Computed values

[r²SCAN+rVV10 with HSE06 band edges] P-6m2 TaN(11-20) on P-1 CaGe2O5(10-1) (remark: this method failed a lab check: a barrier's change between two metals on one substrate): Schottky barrier Φn = 1.70 eV, Schottky barrier Φp = 2.97 eV
[r²SCAN with hybrid band edges] amorphous ScN0.27O1.09 in contact with gallium arsenide (remark: a learned potential made the glass; this method failed its lab check): ΔEc (insulator relative to the semiconductor) = 1.56 eV, ΔEv (barrier for holes) = 1.468 eV
[r²SCAN+rVV10 with HSE06 band edges] interface between CuZn(110) and diamond-type carbon(111): Schottky barrier Φn = 3.65 eV
[r²SCAN+rVV10 with HSE06 band edges] interface between rhodium(111) and zinc blende-type silicon carbide (110): Schottky barrier Φn = 0.89 eV
[r²SCAN+rVV10 with HSE06 band edges] R-3c titanium(III) oxide (0001)/P2_1/c arsenic triselenide (010) stack (remark: this method failed a lab check: a barrier's change between two metals on one substrate): Schottky barrier Φn = 0.68 eV, Schottky barrier Φp = 1.29 eV
[r²SCAN+rVV10 with HSE06 band edges] Pm-3m TmMg(110)/F-43m TmNiSb(110) stack (remark: this method failed a lab check: a barrier's change between two metals on one substrate; 4f levels left out): Schottky barrier Φn = 0.18 eV, Schottky barrier Φp = 0.20 eV
[r²SCAN+rVV10 with HSE06 band edges] ML molybdenum ditelluride in contact with rhenium(10-10) (remark: this method failed a lab check: a barrier's change between two contacts, against spectra): Schottky barrier Φn = 0.719 eV, Schottky barrier Φp = 0.657 eV
[r²SCAN with hybrid band edges] amorphous Zr0.6Y0.4O1.8 in contact with 4H-SiC (remark: a learned potential made the glass; this method failed a lab check: barrier for electrons): ΔEc (insulator relative to the semiconductor) = 0.368 eV
[r²SCAN with hybrid band edges] amorphous Ba0.8Al0.2O1.1 in contact with 4H-SiC (remark: a learned potential made the glass; this method failed a lab check: barrier for electrons): ΔEc (insulator relative to the semiconductor) = 0.288 eV
[r²SCAN with HSE06 band edges] Nb3Te on Ge(111) (remark: this method failed its lab check): Schottky barrier Φn = 0.49 eV, Schottky barrier Φp = 0.16 eV
[r²SCAN+rVV10 with HSE06 band edges] interface between copper(111) and sodium chloride (110): Schottky barrier Φn = 2.78 eV
[r²SCAN+rVV10 with HSE06 band edges] Pm-3m ScRh3(110)/P-3m1 Cs2PtC2(10-10) stack (remark: this method failed a lab check: a barrier's change between two metals on one substrate): Schottky barrier Φn = 0.38 eV, Schottky barrier Φp = 1.14 eV
[r²SCAN+rVV10 with HSE06 band edges] I41/amd Sn(110) on F-43m ScNiBi(110) (remark: this method failed a lab check: a barrier's change between two metals on one substrate): Schottky barrier Φn = 0.22 eV, Schottky barrier Φp = -0.02 eV
[r²SCAN with HSE06 band edges] interface between Zr3Si2 and c-BN(001) (remark: this method failed its lab check): Schottky barrier Φn = 3.01 eV, Schottky barrier Φp = 2.77 eV
[r²SCAN with HSE06 band edges] interface between scandium dodecaboride and gallium nitride (000-1) (remark: this method failed its lab check): Schottky barrier Φn = 0.36 eV, Schottky barrier Φp = 2.79 eV
[r²SCAN+rVV10 with HSE06 band edges] interface between copper(111) and Sn-terminated strontium stannate (010): Schottky barrier Φn = 1.07 eV
[r²SCAN with HSE06 band edges] interface between vanadium and zinc telluride (110) (remark: this method failed a lab check: a barrier's change between two contacts on one III–V crystal; this method failed a lab check: a barrier's change between two nitrides or other such compounds on Si or Ge): Schottky barrier Φn = 0.79 eV, Schottky barrier Φp = 1.16 eV
[r²SCAN+rVV10 with HSE06 band edges] P6/mmm yttrium disilicide (10-11)/P-3m1 calcium magnesium nitride (0001) stack (remark: this method failed a lab check: a barrier's change between two metals on one substrate): Schottky barrier Φn = 2.27 eV, Schottky barrier Φp = 1.03 eV
[r²SCAN with HSE06 band edges] interface between titanium aluminum carbide 312 and zinc oxide (000-1) (remark: this method failed its lab check): Schottky barrier Φn = 0.06 eV, Schottky barrier Φp = 2.44 eV
[r²SCAN+rVV10 with HSE06 band edges] Pm-3m NbRh3(100) on Pm-3m PbTiO3(100) (remark: this method failed a lab check: a barrier's change between two metals on one substrate): Schottky barrier Φn = 0.27 eV, Schottky barrier Φp = 2.43 eV
[r²SCAN with HSE06 band edges] ScGa2 on 4H-SiC(0001) (remark: this method failed its lab check): Schottky barrier Φn = 1.34 eV, Schottky barrier Φp = 1.80 eV
[r²SCAN+rVV10 with HSE06 band edges] P6_3/mmc carbon(0001)/R-3m copper indium oxide (01-12) stack (remark: this method failed a lab check: a barrier's change between two metals on one substrate): Schottky barrier Φn = 0.75 eV, Schottky barrier Φp = 0.93 eV
[r²SCAN with HSE06 band edges] interface between Ag3Sb and InAlAs2(001) (remark: this method failed its lab check): Schottky barrier Φn = 0.70 eV, Schottky barrier Φp = 0.66 eV
[r²SCAN with HSE06 band edges] TiCu2Al on Ge(111) (remark: this method failed its lab check): Schottky barrier Φn = 0.16 eV, Schottky barrier Φp = 0.49 eV